Calculated properties

trigonal Al1 Ga7 S8 (P3m1, trigonal) (-0.5% strain applied along the [11-20] axis) was studied in rVV10, where its lowest optical phonon at the zone centre (negative if imaginary) equals 15.27 cm⁻¹.